{"compound": "W3Al", "space_group": "Pm-3n", "method": "PBEsol", "density of states within about 0.4 eV of the Fermi energy [states/eV per atom]": 0.390}